PBE0-D3(BJ) predicts that the gas-phase reaction B(tBu)Cl2 → BHCl2 + Me2C=CH2 has a magnitude of the imaginary vibrational frequency at the first-order saddle point of 561 cm⁻¹, a transition-state C-H bond length (bond being broken) of 1.679 Å, a transition-state B-C bond length (bond being broken) of 1.810 Å and a r‡(B···H), forming of 1.237 Å.

rev-vdW-DF2 on r²SCAN+rVV10 geometries gives one CO2 molecule in low-density SiO2 glass (at the bottleneck of one simulation cell, within a ring of 9 Si and 9 O, centered 2.83 Å from the nearest atom of the unperturbed glass, shortest contact C···O 2.89 Å) (remark: not checked against measurements; the glass is a bond-switching model) an activation energy for permeation, from the gas phase to the top of the easiest path through the glass of -0.14 eV and a diffusion activation energy ED (maximum along the most favourable pathway through the glass, measured from the most stable site) of 0.22 eV.

harmonic transition-state theory on rev-vdW-DF2 predicts that the reaction RuCp2* → Ru(Cp)* + (Cp)* on Ru(0001) (remark: this method missed its lab check on barriers; the saddle is mainly another motion than the bond's breaking) has a log10 k_fwd (s⁻¹) at 200 °C of 0.9, a log10 k_fwd (s⁻¹) at 300 °C of 2.9, a log10 k_fwd (s⁻¹) at 400 °C of 4.4, a 300 °C reverse rate constant per site at unit coverages, log10(k/s⁻¹) of -18.1 and a log10 of the reaction probability per incident gas molecule at 300 °C of -3.1.

RPBE gives diffusion of the interstitial O along the Σ3 (111)[1-10] symmetric tilt grain boundary in CsCl-type RuAl (remark: not checked against measurements) an E_segr vs the same defect in bulk RuAl (<0 = bound) of -0.84 eV.

B2GP-PLYP-D3(BJ)//ωB97X-D3(BJ) gives gaseous Ru(PhEt)(chd) (name: (1,3-cyclohexadiene)(ethylbenzene)ruthenium) (remark: not checked against measurements; the ion is at best metastable) an electron affinity (adiabatic) of -0.74 eV and a vertical photodetachment energy of the anion of 0.09 eV.

r²SCAN+rVV10 predicts that the reaction [C6H5N]H* + Hf(NEtMe)4 → [C6H5N]Hf(NEtMe)3* + HNEtMe (Hf(NEtMe)4 = tetrakis(ethylmethylamido)hafnium) at a full inhibitor layer of aniline (bound by aniline + OH* → C6H6N* + H2O; 4.2 per nm²) on amorphous HfO2 surface bearing 6.7 OH groups per nm² (lateral cell area: 1.19 nm²) (remark: an unconfirmed saddle; one patch of a glass that a learned potential made) has a shorter reacting H–N bond distance at the saddle point of 1.26 Å, a longer reacting H-N distance at the transition state of 1.46 Å, a shorter reacting Hf–N bond distance at the saddle point of 2.33 Å and a longer reacting Hf-N distance at the transition state of 3.93 Å.

r²SCAN predicts that an O atom (bonded to 1 In, 2 Ga and 1 Zn; to 1 In and 2 Ga without the defect; 4.00 Å from the defect) at an O vacancy holding two H (charge 0; as two H on metals; the missing O was bonded to 3 Ga; nearest metals Ga at 1.6 Å, Ga at 2.1 Å, Ga at 2.8 Å, Ga at 2.9 Å and Zn at 3.3 Å) in melt-quenched amorphous InGaZnO4 (quench rate 3 K/ps) (remark: such values missed their lab check; a learned potential made the glass; includes a lasting rearrangement of the glass) has a NQCC C_Q for ¹⁷O of 3.72 MHz and a quadrupolar asymmetry parameter ηQ of 0.28.

PBE0-D3(BJ) predicts that the gas-phase reaction [MoOCl4]2 → 2 MoOCl4 (remark: not checked against measurements) has a Δ_dissH(298 K) of 37.3 kJ/mol and an entropy change of the reaction at 298 K and 1 bar of 175 J/(mol K).

r²SCAN gives R3m-structured InGaZnO4 with 7.7×10²⁰ Ge atoms per cubic centimeter in place of 6.25% of its In atoms (layered Ga/Zn ordering, periodically repeated neutral impurities, r2SCAN lattice of the pure host crystal, spin-orbit coupling not included) (remark: not checked against measurements) a carrier group velocity at the Fermi surface divided by that of the pristine host band, corrected for the array's zone folding of 0.99, a spectral weight of the unfolded band at the Fermi surface of 97 %, a proportion of the band's wavefunction weight on Ge sites at E = EF of 2.5 % and a site-projected band weight at the Fermi surface (replaced atom, before doping) of 1.8 %.

r²SCAN + a Boltzmann size-effect model predicts that Ge2Ni3Sr (P63/mmc, No. 194) (grain-boundary-free, perfectly rough surfaces (p = 0), orientationally averaged) (remark: not checked against measurements; its bulk resistivity comes from a calculation that missed its lab check) has a thin-film resistivity at 295 K and 5 nm thickness of 136 micro-ohm cm, a thin-film resistivity at 295 K and 10 nm thickness of 103 micro-ohm cm, a thin-film resistivity at 295 K and 20 nm thickness of 85.2 micro-ohm cm and a thin-film resistivity at 295 K and 50 nm thickness of 74.5 micro-ohm cm.

transition-state theory on ωB97M-V//r²SCAN+rVV10 predicts that the reaction O-H* + Ti(NMe2)4 → O-Ti(NMe2)3* + HNMe2 (Ti(NMe2)4 = tetrakis(dimethylamido)titanium) on amorphous Al2O3 surface bearing 7.2 OH groups per nm² (surface cell area 1.11 nm², p = 10 Pa) (remark: r2SCAN+rVV10 missed its lab check on sticking probabilities; one patch of a glass that a learned potential made; other bonds change too; the slab has a lower form) has an activation energy of the reaction from the adsorbed state, from the local Arrhenius slope at 250 °C of 0.38 eV, a log10 of the surface reaction rate constant relative to the adsorbed state, k in s⁻¹, T = 250 °C of 7.8, a common logarithm of the rate coefficient for the reverse process (per second) at 250 °C of 10.8 and a log10 of the fraction of impinging molecules that react at 250 °C of -0.2.

r²SCAN ΔSCF on r²SCAN+rVV10 geometries predicts that a C atom (in C6H6N; bonded to H and 2 C; one of 5 alike) of the adsorbed product of the step OH* + aniline → NHPh* + H2O on hydroxylated (111)-oriented MgO slab with 13.1 bridged OH groups per nm² (surface coverage 1.09 nm⁻²) (remark: the product may have lower forms) has a C 1s binding energy (referenced to the vacuum level of the adsorbate-free surface, calibrated to one measured line) of 287.05 eV.

binary-encounter-Bethe (BEB) theory on Hartree-Fock orbitals with an ωB97M-V threshold gives gaseous CuCl(NH3) (name: amminechlorocopper) (remark: not checked against measurements; its ionization threshold is unsure; Hartree-Fock's electronic state may differ from DFT's) a total electron-impact ionization cross section Q_ion(10 eV) of 0.310 Å², a total electron-impact ionization cross section Q_ion(12 eV) of 1.03 Å², a total electron-impact ionization cross section Q_ion(15 eV) of 2.15 Å², a total electron-impact ionization cross section Q_ion(20 eV) of 3.85 Å², a total electron-impact ionization cross section Q_ion(30 eV) of 6.44 Å² and a total electron-impact ionization cross section Q_ion(50 eV) of 8.83 Å².

r²SCAN+rVV10 predicts that polar orthorhombic HfO2 with both Sn substitution (3.12% of cation sites) and uncompensated O-site vacancies (3.12% of O sites) (stress-free, one SQS (Hf31SnO62), homogeneous switching, polar layers become spacers and spacers become polar) (remark: another path to the same state is lower) has a saddle-point volume per cation site of 35.24 Å^3 and a theoretical electronic band gap (at the transition state) of 2.3 eV.

r²SCAN with half a core hole gives an O atom (of a hydroxyl; neighbours Zn at 2.01 Å (which has 4 O), Zn at 2.09 Å (5 O), In at 2.21 Å (6 O); H at 0.974 Å; 0.97 Å from the defect) at interstitial H (charge +1; as a hydroxyl; nearest metals Zn at 2.3 Å, Zn at 2.5 Å, Zn at 2.5 Å, In at 2.6 Å and Ga at 2.7 Å) in amorphous indium gallium zinc oxide with an atomic ratio of In:Ga:Zn = 1:1:4 (spectrum broadened by 1 eV, photon energies calibrated using the experimental ZnO peak) (remark: not checked against measurements; a learned potential made the glass) a maximum cross-section σ_max of the 1st of 3 O K-edge absorption peaks of 1.21 Mb, a cross section at the 2nd of 3 maxima in the O K-edge NEXAFS of 1.11 Mb and a σ_peak (O K-edge XAS, peak 3 of 3) of 0.73 Mb.

RPBE//rev-vdW-DF2 gives AlI + H → Al + HI (all species adsorbed on Al-terminated Al3Ti(110)) (remark: only an estimate, as no saddle converged) an Ea relative to separately adsorbed reactants of 2.03 eV.

rev-vdW-DF2 gives the reaction Ta((CH3)3CN)(N(CH3)2)3* → Ta(N(CH3)2)3* + (CH3)3CN* on Al-terminated Al3Ta(110) a breaking Ta-N bond distance at the TS of 2.83 Å, a transition-state imaginary-mode wavenumber with immobile slab atoms, sign dropped of 74 cm⁻¹, a Q_ads^TS (Bader, net) of -2.22 e and a change in forward activation energy on including zero-point energy of -0.05 eV.

r²SCAN predicts that germanium substituting for aluminum in AlN (total spin moment of 0 μB in the +1 charge state and 1 μB in the 0 charge state) (remark: one charge is never the lowest (negative U); such energies were too low in their lab check) has a vertical electron photoionization energy of the defect in charge state 0 of 1.85 eV and a photon energy of vertical emission on hole capture at charge 0, if radiative of 3.05 eV.

HSE06 on r²SCAN+rVV10 geometries gives the orthorhombic antipolar polymorph of Hf0.5Zr0.5O2 with Pbca symmetry (on a (001) polar-phase template at +2% epitaxial strain, in its own energetically favored orientation, one Hf16Zr16O64 quasirandom configuration) (remark: not checked against measurements) a ΔE relative to the polar Pca2_1 film of -12.1 meV per formula unit.

r²SCAN predicts that a Zn atom (bonded to 5 O; to 4 O without the defect; 3.96 Å from the defect) at an O vacancy holding two H (charge 0; as two H on metals; the missing O was bonded to 2 Ga and 1 Zn; nearest metals Ga at 1.7 Å, Zn at 1.9 Å, Ga at 2.9 Å, Zn at 3.4 Å and Zn at 3.6 Å) in amorphous GaZnO_x (Ga/Zn = 1/5) (remark: such values missed their lab check; a learned potential made the glass; includes a lasting rearrangement of the glass) has a ⁶⁷Zn NMR quadrupolar coupling parameter C_Q of 13.2 MHz and a quadrupolar asymmetry parameter ηQ of 0.56.

r²SCAN ΔSCF on r²SCAN+rVV10 geometries predicts that a C atom (bonded to 3 H and C) of intact adsorbed Pt(MeCp)Me3 on bare, unpassivated NiSi(010) (space group No. 62, Pnma setting, b shortest) (surface coverage 0.89 nm⁻²) (remark: not checked against measurements; the thin slab distorts; the surface is metastable, as it has a lower form; partly dissociated, with a bond stretched by over 18%; at best metastable, as a reacted form is lower; a charge-transfer final state, so the main line may lie higher) has a core-level C 1s binding-energy shift (relative to C bonded to 3 H and C in gaseous Pt(MeCp)Me3, after adding the adsorbate-free surface's work function) of -0.84 eV and a final-state (screening) part of the C 1s shift (relative to C bonded to 3 H and C in gaseous Pt(MeCp)Me3, after adding the adsorbate-free surface's work function) of -1.40 eV.

PBE0-D3(BJ) predicts that the gas-phase reaction Si(vinyl)(NMe2)3 → Si(NMe2)3 + vinyl has an initial-state Si-C bond length for the ligand that is lost of 1.865 Å, a total WMBO to the leaving ligand of 0.81, a compliance-based force constant of the bond that breaks of 292 N/m, a q_Bader(leaving ligand) in the reactant of -0.74 e and a ΔE_elec for dissociation into unrelaxed fragments of 446 kJ/mol.

r²SCAN-D4//ωB97X-D3(BJ) gives the formation of RhH(CH3O)Cl(CO) from RhCl(CO) and CH3OH by gas-phase oxidative addition (remark: the same calculation in ωB97M-V missed its lab check on transition metals' reaction enthalpies) a H(products) − H(reactants) at 298 K of -66.2 kJ/mol.

r²SCAN gives Si at the Rh Σ11 (113) symmetric tilt GB with [1-10] tilt axis (fcc) (solute concentration at the boundary of 1 atom/0.84 nm²) (remark: this method missed its lab check) a lowest segregation energy, referenced to a substitutional site in bulk Rh (negative values favour segregation) of -0.30 eV.

r²SCAN gives an O atom (bonded to 3 In and 1 Zn; 2.07 Å from the defect) at an O vacancy holding one H (charge +1; as H on metal; the missing O was bonded to 3 In and 1 Zn; nearest metals Zn at 1.9 Å, In at 2.2 Å, In at 2.3 Å, In at 2.7 Å and Zn at 3.6 Å) in amorphous In-Ga-Zn oxide (In:Ga:Zn = 1:1:2) (remark: such values missed their lab check; a learned potential made the glass; includes a lasting rearrangement of the glass) a NQCC C_Q for ¹⁷O of 2.83 MHz and a quadrupolar asymmetry parameter ηQ of 0.41.

TASK gives a Si dangling bond (backed by three Si) near the interface of HfO2/SiO2 on Si(001) (model 2) (depth 0.8 Å in the Si, upper (001) face against SiO2, interface 1) (remark: one site in one model; the same calculation in HSE06 failed its lab check) a thermodynamic charge-state transition energy (0/-1) from the top of the silicon valence band of 0.56 eV.

r²SCAN+rVV10 with PBEsol's Born charges and ε∞ gives Ga-substituted SrTiO3 perovskite (2 Ga replacing Ti, 1 O vacancy, 4-f.u. cell) (lowest arrangement found, stress-free, space group Amm2, pseudocubic axes a ≤ b ≤ c, single domain at 0 K and fixed strain) (remark: this method missed its lab check; omits the quantum motion that keeps real SrTiO3 non-polar) a mean zero-frequency dielectric permittivity ε(0) of 47.7, a static κ along the a axis of 34.7, a static dielectric constant along b of 84.0 and a static relative permittivity along the c axis of 24.5.

transition-state theory on rev-vdW-DF2//r²SCAN+rVV10 gives the reaction C2H5* → H* + C2H4(g) (β-hydride elimination; the group's β H atom goes to the Si atom that bore the alkyl) at the two atoms of one dimer (Si-C2H5 and Si-H) on H-terminated Si(001)-(2×1) except at the reaction site (2.36 nm² slab cell) (remark: not checked against measurements) a log10(k/s⁻¹) at 400 °C of -10.7, a log10(k/s⁻¹) at 600 °C of -5.1, a log10(k/s⁻¹) at 800 °C of -1.7 and a log10(k/s⁻¹) at 1000 °C of 0.8.

transition-state theory on r²SCAN+rVV10 gives tetrakis(dimethylamido)hafnium adsorbed on a full inhibitor layer of trimethoxy(phenyl)silane (bound by SiPh(OMe)3 → SiC9H13O3* + ½ H2; 1.3 per nm²), less one molecule per cell, on W(110) (clean surface) (surface cell area 1.48 nm², p = 10 Pa) (remark: not checked against measurements; with estimated vibrations) a log₁₀ of the equilibrium fractional surface coverage of the undissociated molecule at 250 °C, reactions excluded of 0.0.

transition-state theory on r²SCAN+rVV10 (no better than guessing on published processes) predicts that the initial uptake of (ethylcyclopentadienyl)(pyrrolyl)ruthenium after the inhibitor acetylacetone (enol) (100 Pa; a layer with a one-molecule gap in each cell wherever it stays) on bare Ru(0001) versus methylated amorphous SiO2 (a model of SiOCH), with 2.8 Si-CH3 and 1.4 OH per nm² (gas-phase precursor at a pressure of 10 Pa) (remark: this method missed its lab check on sticking probabilities; first steps on ideal surfaces, not a film's selectivity; one patch of a glass that a learned potential made; the limits are for a further step that takes 1 s or no time; the slab may have a lower form; this approach missed its lab check on selectivity; uptake on Ru(0001) is rough) has a lower bound on the uptake rate on Ru(0001) relative to that on SiOCH at 150 °C, as log10 of 12.4, a lower bound on the uptake rate on Ru(0001) relative to that on SiOCH at 250 °C, as log10 of 6.8, a lower bound on the uptake rate on Ru(0001) relative to that on SiOCH at 350 °C, as log10 of 3.1, an upper bound on log10 of the uptake-rate ratio, Ru(0001) to SiOCH, at 150 °C of 13.9, an upper bound on log10 of the uptake-rate ratio, Ru(0001) to SiOCH, at 250 °C of 11.4 and an upper bound on log10 of the uptake-rate ratio, Ru(0001) to SiOCH, at 350 °C of 9.6.

HSE06 predicts that polar orthorhombic (Pca21) ZrO2 with Ba on 6.25% of the cation sites and compensating vacancies on 3.12% of the O sites (stress-free, one quasi-random Zr30Ba2O62 cell) has a mean strain-clamped static permittivity, electronic plus ionic of 27.2, a κ along the long axis a (static, fixed strain) of 24.3, a low-frequency dielectric constant along [010], clamped cell of 26.4 and a static k value along the polar c axis at fixed strain of 30.8.

r²SCAN+rVV10 predicts that one triplet O2 molecule in hydrogenated amorphous silicon carbide (SiC:H) with 42% H (modelled as Si40C44H60) (at one cell's bottleneck, centred 1.66 Å from the nearest atom of the undisturbed glass, closest contact O to H 1.99 Å, at the transition state) (remark: the glass is a bond-switching model; the search can miss sites where the gas takes an electron or reacts) has a sum of the net Bader charges of the molecule's atoms of -0.09 e, a proportion of the isolated molecule's spin that remains localised on it of 0.96, a length of the intramolecular bond (r_intra) of 1.226 Å, a largest single-atom displacement of the glass network of 0.73 Å and a glass strain energy of 0.33 eV.